DFT results

We ran HSE06 on r2SCAN geometries on an H atom (of a hydroxyl; nearest O at 0.987 and 1.88 Å; its O has Zn at 2.04 Å (which has 4 O), Zn at 2.09 Å (5 O), In at 2.15 Å (6 O)) at interstitial H (charge +1; as a hydroxyl; nearest metals Zn at 2.4 Å, Zn at 2.5 Å, Zn at 2.6 Å, In at 2.7 Å and Zn at 2.9 Å) in InGaZnO4 (amorphous) (remark: such values missed their lab check, which had only other elements; a learned potential made the glass; includes a lasting rearrangement of the glass) and found that its quadrupolar coupling C_Q(²H) is 0.227 MHz and its EFG asymmetry parameter η is 0.03. When an H atom (neighbours Zn at 1.78 Å (which has 3 O), In at 1.91 Å (4 O); nearest O at 2.67 and 2.74 Å) at an O vacancy holding one H (charge +1; as H on metal; the missing O was bonded to 1 In and 3 Zn; nearest metals In at 2.0 Å, Zn at 2.1 Å, Zn at 2.2 Å, Zn at 2.7 Å and Zn at 3.2 Å) in amorphous In-Ga-Zn oxide (In:Ga:Zn = 3:1:1) is calculated with r2SCAN (remark: such values missed their lab check, which had only other elements; a learned potential made the glass), the quadrupolar coupling C_Q(²H) is 0.060 MHz and the EFG asymmetry parameter η is 0.11. When an H atom (of a hydroxyl; nearest O at 1.019 and 1.54 Å; its O has Zn at 2.03 Å (which has 4 O), In at 2.16 Å (5 O), In at 2.41 Å (6 O)) at interstitial H (charge +1; as a hydroxyl; nearest metals Zn at 2.4 Å, Zn at 2.4 Å, In at 2.7 Å, In at 2.8 Å and In at 2.8 Å) in In-Ga-Zn oxide (amorphous, 2:1:3 metal atomic ratio) is calculated with r2SCAN (remark: such values missed their lab check, which had only other elements; a learned potential made the glass), the quadrupolar coupling C_Q(²H) is 0.151 MHz and the EFG asymmetry parameter η is 0.08. We ran HSE06 on r2SCAN geometries on an H atom (neighbours In at 1.94 Å (which has 5 O), In at 1.94 Å (5 O); nearest O at 2.52 and 2.60 Å) at an O vacancy holding one H (charge +1; as H on metal; the missing O was bonded to 3 In and 1 Ga; nearest metals In at 2.1 Å, Ga at 2.1 Å, In at 2.4 Å, In at 2.6 Å and In at 3.3 Å) in amorphous In-Ga-O with In:Ga = 2:1 (remark: such values missed their lab check, which had only other elements; a learned potential made the glass) and found that its quadrupolar coupling C_Q(²H) is 0.037 MHz and its EFG asymmetry parameter η is 0.88. We ran LAK on r2SCAN geometries on an H atom (neighbours Zn at 1.73 Å (which has 3 O), In at 1.95 Å (5 O); nearest O at 2.72 and 2.74 Å) at an O vacancy holding two H (charge +2; as one H on metal and a hydroxyl; the missing O was bonded to 4 In and 1 Zn; nearest metals Zn at 2.0 Å, In at 2.3 Å, In at 2.6 Å, In at 2.7 Å and In at 2.8 Å) in amorphous In-Zn oxide (In:Zn = 5:1) (remark: such values missed their lab check, which had only other elements; a learned potential made the glass) and found that its quadrupolar coupling C_Q(²H) is 0.045 MHz and its EFG asymmetry parameter η is 0.61. We ran HSE06 on r2SCAN geometries on an H atom (neighbours Zn at 1.57 Å (which has 3 O), Zn at 1.74 Å (3 O); nearest O at 2.23 and 2.72 Å) at an O vacancy holding one H (charge -1; as H on metal; the missing O was bonded to 1 In, 1 Ga and 2 Zn; nearest metals Ga at 1.5 Å, In at 1.9 Å, Zn at 2.2 Å, In at 3.0 Å and In at 3.6 Å) in amorphous In-Ga-Zn oxide (In:Ga:Zn = 2:1:2) (remark: such values missed their lab check, which had only other elements; a learned potential made the glass; metals trap two of the electrons, and in HSE06 such forms are almost never as stable as charge +1) and found that its quadrupolar coupling C_Q(²H) is 0.067 MHz and its EFG asymmetry parameter η is 0.60. We ran LAK on r2SCAN geometries on an H atom (neighbours Zn at 1.58 Å (which has 2 O), Zn at 1.69 Å (3 O); nearest O at 2.47 and 2.68 Å) at interstitial H (charge -1; as H on metal; nearest metals Zn at 1.6 Å, Zn at 1.7 Å, Zn at 2.4 Å, Zn at 2.8 Å and Ga at 3.5 Å) in amorphous Ga-Zn oxide (Ga:Zn = 2:1) (remark: such values missed their lab check, which had only other elements; a learned potential made the glass; usually not the lowest form at this charge; includes a lasting rearrangement of the glass) and found that its quadrupolar coupling C_Q(²H) is 0.068 MHz and its EFG asymmetry parameter η is 0.52. When an H atom (of a hydroxyl; nearest O at 0.996 and 1.68 Å; its O has Zn at 2.02 Å (which has 4 O), Zn at 2.09 Å (5 O), In at 2.17 Å (6 O)) at interstitial H (charge +1; as a hydroxyl; nearest metals Zn at 2.4 Å, In at 2.6 Å, Zn at 2.6 Å, Ga at 2.7 Å and In at 2.8 Å) in amorphous In-Ga-Zn oxide (In:Ga:Zn = 2:1:1) is calculated with HSE06 on r2SCAN geometries (remark: such values missed their lab check, which had only other elements; a learned potential made the glass; includes a lasting rearrangement of the glass), the quadrupolar coupling C_Q(²H) is 0.199 MHz and the EFG asymmetry parameter η is 0.03.